Simulation summary

* La8Zn (I4/mmm), (110) surface, 15.1 Å film: PBEsol workfunction 3.0 eV
* H4CoO2Br2 (C2/m, No. 12), I substitutional on Br (IBr), 1 in 6: HSE06 (remark: doubtful) calculated maximum bandgap in the neighbourhood of the Fermi energy 3.736 eV
* CsNiCl3-type rubidium cobalt trichloride, (11-20) surface, 13.8 Å film: r²SCAN+rVV10 (remark: doubtful: the run may have ended in a false, metastable or unconverged electronic or spin state) calculated band gap E_g 0.9 eV
* lithium sulfide (Pnma, No. 62), (0 1 0) surface, 3.8 Å film: rSCAN calculated smallest valence-to-conduction band gap at the same k-point 3.012 eV
* AuSn3 (C2, No. 5), neutral vacancy on the Au sublattice (VAu) (site 2 of 3), 32-atom cell: PBEsol average outward displacement of the defect's nearest neighbors -0.067 Å, maximum host-atom displacement 0.457 Å
* CoPdSi4 (R-3m, No. 166), (11-20) surface, 7.7 Å film: GAM (remark: doubtful: it includes the strain energy of another functional's geometry) surface energy γ 1.4 J/m²
* PtSnNb2S8, neutral Pt antisite on the Nb site (PtNb) (site 2 of 2) in a sheet, 36-atom cell: r²SCAN+SOC workfunction 5.8 eV
* Rb2PdO2 (Immm, No. 71), N substitutional on O (NO), 1 in 14: r²SCAN+D3(BJ)-ATM net spin magnetization integrated over the cell 1 μ_B, highest spin moment of any atom 0.525 μ_B
* BaCu2HfSe4 (I222), (010) surface, 11.5 Å film: PBEsol surface energy γ 0.2 J/m²
* Ga3SeS2 (Cm), sheet, 1 layer: rVV10 (remark: doubtful) ionization energy 6.0 eV
* Rb2HgGeSe4 (I-4, No. 82), Sr substitutional on Rb (SrRb) (8-fold site), 1 in 8: MS0 substitution energy -0.4 eV
* rock salt cerium nitride, P substitutional on N (PN), 12.5% P: MS0 mean density of states in a window of roughly ±0.4 eV centred on E_F 1.221 states/eV per atom
* Chevrel-phase NaMo6Se8: r2SCAN mean density of states in a window of roughly ±0.4 eV centred on E_F 0.472 states/eV per atom
* NbWGe4 (C2/m, No. 12): WC (remark: doubtful: it includes the strain energy of another functional's geometry) E_form -0.2 eV atom⁻¹
* Ga2Mg3Bi3 (Fmmm): PBEsol (remark: doubtful: the cell and its end members may not have kept one structure) mixing enthalpy with respect to Pm-3m GaBi3 and Pm-3m GaMg3 -68.86 meV per atom
* Nb4SiBi2, (100)-oriented film, about 10 Å thick (on the ordered crystal's own axes): HSE03 workfunction 4.3 eV
* HfTa3SiGe (C2, No. 5): SevenNet-0 (machine-learned potential) mixing enthalpy with respect to Fmm2 HfTa3Si2 and Fmm2 HfTa3Ge2 10.43 meV per atom
* VNi2Al (P4/mmm, No. 123), (1 1 0) surface, 7.5 Å film: PBEsol mean density of states in a window of roughly ±0.2 eV centred on E_F 0.861 states/eV per atom
* SrIn2I4 (C2/m, No. 12), (1 0 0) surface, 18.2 Å film: HSE06 surface energy γ 0.0 J/m²
* Cu3BiTe4 (Fmm2, No. 42): PBEsol cell volume per atom 28 Å^3/atom
* TaW6Mo (P4/mmm), Zr substituting for Ta, 1 in 4: r2SCAN lattice parameter a 4.503 Å, c 6.376 Å, average nearest-neighbor distance at the 8-coordinate dopant site 2.793 Å, change in average atomic volume 0.499 %
* AuCuIn4 (P4/mmm, No. 123): r2SCAN mean density of states in a window of roughly ±0.4 eV centred on E_F 0.297 states/eV per atom
* TiFeNiAl (F-43m, No. 216), neutral vacancy on the Ni sublattice (VNi), 32-atom cell: MS-PBEl (remark: doubtful: the cell, or its vacuum, may be too small for this result) highest spin moment of any atom 1.156 μ_B
* V4GaC2 (Cmcm, No. 63), Cd substitutional on Ga (Cd_Ga), 1 in 6: optPBE-vdW (remark: doubtful: it includes the strain energy of another functional's geometry) substitution energy 1.8 eV